Computed values

1. ordered KCl0.5Br0.5 in No. 166: PBE calculated energy band gap 4.70 eV
2. HgSnS2 in R3m: rev-vdW-DF2 calculated energy band gap 0.59 eV
3. tantalum pentoxide in No. 12, biaxial ε_∥ = -1.5%, (001) plane: r2SCAN calculated energy band gap 2.54 eV; vs measured: unstrained Ta2O5 (phase not stated): band gap = 4.0 eV (approximate)
4. ordered Ge0.5Si0.5O2 in No. 173: HSE06@PBE calculated energy band gap 6.12 eV
5. PbFe2SrO6 in No. 123, external pressure of 8 GPa: r2SCAN calculated energy band gap 0.00 eV
6. ordered Hf0.5Zr0.5Se2 in No. 7: HSE06@PBE calculated energy band gap 1.61 eV
7. Bi2SSeTe, 2D slab: PBEsol calculated energy band gap 1.21 eV
8. ZnK3H5 in No. 140, biaxial ε_∥ = -0.75%, (100) plane: PBEsol calculated energy band gap 3.51 eV